gaseous MoCl5(hmds), name: (bis(trimethylsilyl)amido)pentachloromolybdenum | PBE0-D3(BJ)//ωB97X-D3(BJ) (remark: not checked against measurements) | electron affinity at the fixed neutral geometry 3.53 eV | EA_adiab 4.14 eV | anion VDE 4.29 eV
gaseous MoCp(CO), name: carbonyl(cyclopentadienyl)molybdenum | B2GP-PLYP-D3(BJ)//ωB97X-D3(BJ) (remark: not checked against measurements; a ground state's spin is unsure; spin-contaminated; this method's vertical and adiabatic electronic energies are in an impossible order, so at least one is poor) | electron affinity at the fixed neutral geometry 0.69 eV
gaseous V(NtBu)Cl3, name: (tert-butylimido)trichlorovanadium | PBE0-D3(BJ)//ωB97X-D3(BJ) (remark: not checked against measurements) | electron affinity at the fixed neutral geometry 2.22 eV